First-principles data

At the DFT-PBEsol level, β-CrPO$_{4}$ (ferromagnetic configuration) shows a net magnetic moment of 0.50 μB per atom.
According to DFT-PBEsol, Ge$_{2}$Sn$_{4}$Se$_{5}$Te [P3m1, trigonal] (+4.5% shear, axes [1$\bar{1}$00] and [11$\bar{2}$0]) has an energy relative to the unstrained cell of 5.270 meV/atom and a shear stress of 1.371 GPa.
According to hybrid DFT (HSE06), GaCoRuTa [P4/nmm, tetragonal] (remark: doubtful: it includes the strain energy of another functional's geometry) has an energy relative to the F-43m order of 114.8 meV/atom.
At the r2SCAN+D3(BJ) level, PtSnVSe$_{6}$ [Cm, monoclinic] (AFM, alternating (110) planes) shows a density of states within about 0.4 eV of the Fermi level of 0.454 states/eV per atom and a largest spin moment on one atom of 1.624 μB.
At the DFT (LDA) level, NiSr$_{2}$O$_{2}$Br$_{2}$ [I4/mmm, tetragonal] (without spin polarization) shows a density of states within about 0.4 eV of the Fermi level of 0.705 states/eV per atom.
At the SevenNet-l3i5 (machine-learned potential) level, BiPt$_{8}$Sc$_{2}$ [P4/mmm, tetragonal] shows a bulk modulus of 138 GPa.
According to MACE-MPA-0 (machine-learned potential), Ga$_{3}$Ni$_{3}$RuTi [Amm2, orthorhombic] (remark: without LO-TO splitting) has a highest zone-center phonon frequency of 253 cm⁻¹.
According to DFT-PBEsol, BaFeS2O8 [P-3m1] (+0.75% uniaxial strain along [0001]) has a largest spin moment on one atom of 3.494 μB, an energy relative to the unstrained cell of 0.143 meV/atom and a uniaxial stress, positive in tension of 0.433 GPa.